DFT results

Within rev-vdW-DF2, CdGeSb₂Te₅ (P3m1, no. 156) (-1% equibiaxial strain in (0001)) is found to have a theoretical band gap of 0.00 eV.